Simulation summary

In4BiSb2Se (I-42m) by DFT-PBEsol → elastic constant C33 48.40 GPa, elastic constant C44 12.17 GPa, highest zone-centre vibration of the computed cell 166.2 cm⁻¹, energy of mixing from In4Sb3Se and In4Bi3Se in the I-42m structure -1.839 meV/atom, Poisson's ratio (Hill average) 0.375, longitudinal speed of sound in a polycrystal 2.991 km/s
SrAgIn2Sn (I4mm) by DFT-PBEsol → elastic constant C33 101.4 GPa, elastic constant C44 24.45 GPa, Drude plasma energy (mean over directions) 4.174 eV, Drude plasma energy (in the basal plane) 4.884 eV, Drude plasma energy (along c) 2.133 eV, resistivity times mean free path, ρλ (mean over directions) 27.12 10⁻¹⁶ Ω m²
Hf2TiSSe5 (P3m1) by rVV10 → elastic constant C33 43.36 GPa, elastic constant C44 11.32 GPa, Poisson's ratio (Hill average) 0.239
V4InSnC2 (P-6m2) by DFT-PBEsol → elastic constant C33 290.2 GPa, elastic constant C44 109.7 GPa, Poisson's ratio (Hill average) 0.251, longitudinal speed of sound in a polycrystal 6.450 km/s, transverse speed of sound in a polycrystal 3.719 km/s, elastic Debye temperature 522.6 K
BaCo2GeP (I4mm) by DFT-PBEsol → elastic constant C33 108.3 GPa, elastic constant C44 57.89 GPa, Drude plasma energy (mean over directions) 3.533 eV, Drude plasma energy (in the basal plane) 3.788 eV, Drude plasma energy (along c) 2.960 eV, resistivity times mean free path, ρλ (mean over directions) 17.30 10⁻¹⁶ Ω m²
MgCoB (P4/nmm) by DFT-PBEsol → elastic constant C33 110.5 GPa, elastic constant C44 89.74 GPa, Drude plasma energy (mean over directions) 3.869 eV, Drude plasma energy (in the basal plane) 4.271 eV, Drude plasma energy (along c) 2.901 eV, resistivity times mean free path, ρλ (mean over directions) 19.09 10⁻¹⁶ Ω m²
Ga4B3Sb7 (R3m) by DFT-PBEsol → elastic constant C33 151.8 GPa, elastic constant C44 37.80 GPa, Poisson's ratio (Hill average) 0.244, Vickers hardness (empirical estimate) 6.140 GPa, longitudinal speed of sound in a polycrystal 4.545 km/s, transverse speed of sound in a polycrystal 2.644 km/s
NbPtS2Se2 (P-3m1) by rVV10 → elastic constant C33 40.84 GPa, elastic constant C44 13.32 GPa, Poisson's ratio (Hill average) 0.272
KBaSeI (P4/mmm) by DFT-PBEsol → elastic constant C33 51.94 GPa, elastic constant C44 7.27 GPa, Poisson's ratio (Hill average) 0.273, longitudinal speed of sound in a polycrystal 3.245 km/s, transverse speed of sound in a polycrystal 1.813 km/s, elastic Debye temperature 178.8 K
LaAu4 (I4/mmm) by DFT (r2SCAN) → elastic constant C33 139.0 GPa, elastic constant C44 12.43 GPa, Poisson's ratio (Hill average) 0.421, longitudinal speed of sound in a polycrystal 3.010 km/s, transverse speed of sound in a polycrystal 1.114 km/s, elastic Debye temperature 134.9 K
SrMgPt2Si2 (P-3m1) by hybrid DFT (HSE06) → elastic constant C33 126.5 GPa, elastic constant C44 35.18 GPa, Poisson's ratio (Hill average) 0.300, longitudinal speed of sound in a polycrystal 4.438 km/s, transverse speed of sound in a polycrystal 2.371 km/s, elastic Debye temperature 294.6 K
Sr2LaTaO6 (R-3) by CAM-B3LYP → elastic constant C33 199.8 GPa, elastic constant C44 46.02 GPa, Poisson's ratio (Hill average) 0.318, longitudinal speed of sound in a polycrystal 5.649 km/s, transverse speed of sound in a polycrystal 2.921 km/s, elastic Debye temperature 391.9 K
Zr4CuAg (P4/mmm) by DFT-PBEsol → elastic constant C33 145.4 GPa, elastic constant C44 68.82 GPa, Drude plasma energy (mean over directions) 3.355 eV, Drude plasma energy (in the basal plane) 3.430 eV, Drude plasma energy (along c) 3.198 eV, resistivity times mean free path, ρλ (mean over directions) 17.15 10⁻¹⁶ Ω m²
Zr2PdCu3Al2 (P3m1) by DFT-PBEsol → elastic constant C33 256.4 GPa, elastic constant C44 62.18 GPa, Poisson's ratio (Hill average) 0.297, longitudinal speed of sound in a polycrystal 5.742 km/s, transverse speed of sound in a polycrystal 3.086 km/s, elastic Debye temperature 411.3 K
Sc2Au2C (R-3m) by DFT-PBEsol → elastic constant C33 228.8 GPa, elastic constant C44 55.65 GPa, Drude plasma energy (mean over directions) 3.257 eV, Drude plasma energy (in the basal plane) 3.495 eV, Drude plasma energy (along c) 2.720 eV, resistivity times mean free path, ρλ (mean over directions) 25.71 10⁻¹⁶ Ω m²
NbTiN (P4/nmm) by DFT-PBEsol → elastic constant C33 264.2 GPa, elastic constant C44 68.20 GPa, Drude plasma energy (mean over directions) 5.188 eV, Drude plasma energy (in the basal plane) 6.238 eV, Drude plasma energy (along c) 1.711 eV, resistivity times mean free path, ρλ (mean over directions) 12.65 10⁻¹⁶ Ω m²
La3ZnCd2 (P4/mmm) by DFT (r2SCAN) → elastic constant C33 61.14 GPa, elastic constant C44 33.22 GPa, Drude plasma energy (mean over directions) 3.460 eV, Drude plasma energy (in the basal plane) 3.405 eV, Drude plasma energy (along c) 3.568 eV, resistivity times mean free path, ρλ (mean over directions) 17.32 10⁻¹⁶ Ω m²
Ti2SSe2Te (P3m1) by rVV10 → elastic constant C33 43.70 GPa, elastic constant C44 11.46 GPa, Poisson's ratio (Hill average) 0.260
SnGe5C2 (R3m) by DFT-PBEsol → elastic constant C33 211.5 GPa, elastic constant C44 42.89 GPa, Poisson's ratio (Hill average) 0.231, longitudinal speed of sound in a polycrystal 5.121 km/s, transverse speed of sound in a polycrystal 3.030 km/s, elastic Debye temperature 377.1 K
CaNi2Ga (P63/mmc) by DFT-PBEsol → elastic constant C33 92.60 GPa, elastic constant C44 17.70 GPa, Poisson's ratio (Hill average) 0.299, longitudinal speed of sound in a polycrystal 4.620 km/s, transverse speed of sound in a polycrystal 2.473 km/s, elastic Debye temperature 317.3 K
Rb4SnP2 (R-3m) by hybrid DFT (HSE06) → elastic constant C33 12.96 GPa, elastic constant C44 6.01 GPa, Poisson's ratio (Hill average) 0.253, longitudinal speed of sound in a polycrystal 2.507 km/s, transverse speed of sound in a polycrystal 1.441 km/s, elastic Debye temperature 137.2 K
Sc3Ag2Al (P-3m1) by DFT-PBEsol → elastic constant C33 162.9 GPa, elastic constant C44 32.00 GPa, Drude plasma energy (mean over directions) 3.166 eV, Drude plasma energy (in the basal plane) 3.458 eV, Drude plasma energy (along c) 2.484 eV, resistivity times mean free path, ρλ (mean over directions) 15.95 10⁻¹⁶ Ω m²
Ba4AuZn (P4/mmm) by DFT-PBEsol → elastic constant C33 26.67 GPa, elastic constant C44 9.00 GPa, Poisson's ratio (Hill average) 0.251, longitudinal speed of sound in a polycrystal 2.404 km/s, transverse speed of sound in a polycrystal 1.386 km/s, elastic Debye temperature 134.5 K
TiCo2ZnGe2 (P-3m1) by DFT-PBEsol → elastic constant C33 199.9 GPa, elastic constant C44 68.65 GPa, Drude plasma energy (mean over directions) 3.377 eV, Drude plasma energy (in the basal plane) 3.214 eV, Drude plasma energy (along c) 3.682 eV, resistivity times mean free path, ρλ (mean over directions) 14.15 10⁻¹⁶ Ω m²